Within r2SCAN+rVV10//rev-vdW-DF2, *CHCCHCHCC → *CCCHCHCC + *H over Rh(100) (remark: not checked against measurements) is found to have a reaction energy (each species adsorbed separately) of 0.01 eV.

the CoCl2* → CoCl* + Cl* step on Si-terminated CoSi2(111) at a N(CH3)2 precoverage of 3.6 nm⁻² (1.12 nm² of surface per periodic cell) was studied in r2SCAN+rVV10//rev-vdW-DF2 (remark: this method puts whole depositions too far uphill), where its reaction energy (each species adsorbed separately) equals -0.66 eV.

Within optB88-vdW//rev-vdW-DF2, the dissociation of adsorbed SiCl3N(CH3)2 into adsorbed SiCl2N(CH3)2 and Cl on the Si/Ti-terminated Ti5Si3(0001) surface (remark: not checked against measurements; the program warned about an electronic state) is found to have a reaction energy (each species adsorbed separately) of -3.90 eV.

the OH(a) → H(a) + O(a) dissociation step on the Ir(100) facet was studied in r2SCAN+rVV10//rev-vdW-DF2 (remark: not checked against measurements), where its reaction energy (each species adsorbed separately) equals 0.02 eV.

the reaction TaCp(NH)* → Ta(Cp)* + NH* on N-terminated ε-TaN(10-11) was studied in rev-vdW-DF2 (remark: this method puts whole depositions too far uphill), where its reaction energy (each species adsorbed separately) equals 0.04 eV.

The etch step (*Ge)2(*GeH)Ge(OH) + HCl(g) → (*Ge)2GeCl(OH) + *GeH2 (HCl breaking the Ge-Ge dimer bond) on Ge(100)-(2×1) surface with one OH and one H per dimer (all OH on the same side of the dimer row) (at the Ge initially bonded to O at 1.80 Å and to Ge at 2.44, 2.45 and 2.51 Å, breaking its 2.51 Å bond, 1.28 nm² cell) was studied in HSE06-D3(BJ)//r2SCAN+rVV10 (remark: not checked against measurements), where its reaction energy (from the separated reactants to the product) equals -0.67 eV.

Within r2SCAN+rVV10//rev-vdW-DF2, loss of one H atom from adsorbed CH3CCH to the surface, forming CH3CC* and H*, on Al-terminated Ni2Al3(10-11) (remark: not checked against measurements) is found to have a reaction energy (each species adsorbed separately) of 0.41 eV.

The etch step (*Ge)GeF3 + *Ge-F → *Ge + *Ge + GeF4(g) (GeF4 leaving, with a neighbour's F; once the site has reacted with 2 F2) on Si0.5Ge0.5(100)-(2×1), with one F on each dimer atom (1.22 nm² cell) was studied in r2SCAN+rVV10 (remark: not checked against measurements; one random arrangement of the alloy), where its reaction energy (to the adsorbed products, before desorption) equals 1.12 eV.

Within optB88-vdW//rev-vdW-DF2, the reaction HF* → F* + H* on Si-terminated tetragonal WSi2(112) precovered with 12.1 F per nm² (1.24 nm² cell) (remark: not checked against measurements; the surface itself rearranges; an adsorbed state may be short-lived; the layer has a lower arrangement that the search missed; the search may have missed a lower arrangement of the layer; may include a further rebuilding of the surface) is found to have a reaction energy (each species adsorbed separately) of -1.04 eV.

Within r2SCAN+rVV10//rev-vdW-DF2, I loss from SiH3I* to give SiH3* and I* on the Si-terminated (210) facet of HfSi (axis convention b < c < a) (remark: not checked against measurements) is found to have a reaction energy (each species adsorbed separately) of -0.23 eV.

The reaction F* + H* → HF(g) (recombinative desorption) at the two atoms of one dimer (Si-F and Si-H) on otherwise chlorine-terminated Si(001)-2×1 surface (calculated in a cell of 2.36 square nanometers) was studied in HSE06-D3(BJ)//r2SCAN+rVV10 with a CCSD(T) cluster correction (remark: not checked against measurements), where its reaction energy (to the separated products) equals 3.12 eV, its reaction energy (to the adsorbed products, before desorption) equals 2.75 eV and its desorption energy of the gaseous product equals 0.37 eV.

the dissociation of adsorbed Ru(C2H5)Cl3 into adsorbed Ru(C2H4)Cl3 and H on the Al/Ru-terminated RuAl(110) surface was studied in RPBE//rev-vdW-DF2 (remark: this method puts whole depositions too far uphill), where its reaction energy (each species adsorbed separately) equals -0.10 eV.

The reaction O-H* + SnBr4 → O-SnBr3* + HBr (first ligand exchange) on amorphous InGaZnO4 with 6.9 OH per nm² (1.16 nm² cell) was studied in HSE06-D3(BJ)//r2SCAN+rVV10 (remark: not checked against measurements; one patch of a glass that a learned potential made; other bonds change too), where its reaction energy (from the separated reactants to the separated products) equals -0.54 eV, its reaction energy (from the separated reactants to the adsorbed products, before desorption) equals -1.01 eV and its desorption energy of the gaseous product equals 0.47 eV.

Within r2SCAN+rVV10//rev-vdW-DF2, the reaction Zr(CH3O)(MeCp)2* → Zr(CH3O)(MeCp)* + (MeCp)* on Al-terminated D023-ZrAl3(110) (remark: this method puts whole depositions too far uphill) is found to have a reaction energy (each species adsorbed separately) of -0.30 eV.

Within rev-vdW-DF2 on r2SCAN+rVV10 geometries, the reaction Al-O + H2 → Al-H + H-O of one molecule with one Al-O bond in amorphous Al2SiO5 (lowest found in a search over such bonds) (remark: the same calculation in r2SCAN+rVV10 missed its lab check on reaction energies; a learned potential made the glass; the search is unsure in glasses with a metal; the attacked bond doesn't fully break) is found to have a reaction energy (from the free gas and the empty glass, negative if favourable) of 0.34 eV.

Within PBE0-D3(BJ) on r2SCAN+rVV10 geometries, the reaction Ge-O + CH3OH → Ge-OCH3 + H-O of one molecule with one Ge-O bond in amorphous GeO2 (at one 1.77 Å bond picked for a low transition state, with the attacked Ge bonded to 4 O, and the leaving O to 2 Ge at an angle of 124° to the bond) (remark: the same calculation in r2SCAN+rVV10 missed its lab check on reaction energies; a learned potential made the glass) is found to have a reaction energy (from the free gas and the empty glass, negative if favourable) of -0.54 eV.

Within r2SCAN+rVV10//rev-vdW-DF2, the reaction O2* → 2 O* on Ru(0001) precovered with 9.8 CO per nm² (1.02 nm² cell) (remark: not checked against measurements) is found to have a reaction energy (each species adsorbed separately) of -3.44 eV.

Within ωB97M-V//r2SCAN+rVV10, the reaction H* + H* → H2(g) (recombinative desorption) at two bonded surface atoms (Ga-H and N-H) on GaN(10-10), otherwise clean, with a single Sc in the closest top site of the same kind not bonded to the site (cell cross-section 1.32 nm² parallel to the surface) (remark: not checked against measurements) is found to have a reaction energy (to the separated products) of 2.06 eV, a reaction energy (to the adsorbed products, before desorption) of 1.81 eV and a desorption energy of the gaseous product of 0.26 eV.

loss of one H atom from adsorbed CH2CHCH to the surface, forming CHCHCH* and H*, on Al-terminated NiAl(100) was studied in RPBE//rev-vdW-DF2 (remark: not checked against measurements), where its reaction energy (each species adsorbed separately) equals -0.60 eV.

The etch step *AlBr + HBr(g) → *AlBr-Br + H (on 1 N), where Br is shared with Al (HBr splitting its H-Br bond; once the site has reacted with 1 HBr) on clean AlN(10-10) (computational cell spanning 0.93 nm² in the surface plane) was studied in HSE06-D3(BJ)//r2SCAN+rVV10 (remark: not checked against measurements; other bonds change too; the product isn't quite the equation's), where its reaction energy (from the separated reactants to the product) equals -3.20 eV.

Within optB88-vdW//rev-vdW-DF2, the reaction SiBr2Cl2* → SiBrCl2* + Br* on Mo/Si-terminated tetragonal MoSi2(110) (remark: not checked against measurements) is found to have a reaction energy (each species adsorbed separately) of -0.49 eV.

Within RPBE//rev-vdW-DF2, the reaction Al(CH3)3I* + Cu* → Al(CH3)2I* + Cu(CH3)* on Al/Cu-terminated θ-CuAl2(101) (remark: this method puts whole depositions too far uphill; an adsorbate has partly split) is found to have a reaction energy (each species adsorbed separately) of -0.04 eV.

Within r2SCAN on r2SCAN+rVV10 geometries, the reaction Hf-O + CH3OH → Hf-OCH3 + H-O of one molecule with one Hf-O bond in amorphous-phase HfSiO4 (for one 1.87 Å Hf–O bond selected for low product energy, attacked Hf coordinated by 6 O, leaving O by 2 Hf, Hf–O–Hf angle 149°) (remark: the same calculation in r2SCAN+rVV10 missed its lab check on reaction energies; a learned potential made the glass; other bonds change too; the search is unsure in glasses with a metal; the attacked bond doesn't fully break) is found to have a reaction energy (from the free gas and the empty glass, negative if favourable) of -1.02 eV.

the reaction PtO(Cp)* → Pt(Cp)* + O* on Pt(111) was studied in r2SCAN+rVV10//rev-vdW-DF2 (remark: this method puts whole depositions too far uphill; an adsorbate's ring lies on the surface, and has nearly left its metal), where its reaction energy (each species adsorbed separately) equals -0.26 eV.